First-principles data

- Li4ZnN2 (space group R-3m): DFT-LDA CBM effective mass 0.67 m0
- GaAlSSe2 (space group Cc): DFT-LDA CBM effective mass 0.20 m0
- Be2Al2Si2P3N3 (space group P1): r2SCAN meta-GGA CBM effective mass 0.46 m0
- ordered Ba0.5Sr0.5In2O4 (space group Pm): DFT (PBEsol) CBM effective mass 0.31 m0